Formula, Symmetry, Functional, Bulk modulus B [GPa]
C15 Al2Sc, -, DFT (PBEsol), 93
half-Heusler ZrNiSn, F-43m, DFT (PBEsol), 135
tetragonal SnSiO4, #109, PET-OMAD-S (machine-learned potential), 212
rhombohedral Nb2ZrB6, #166, DFT (PBEsol), 284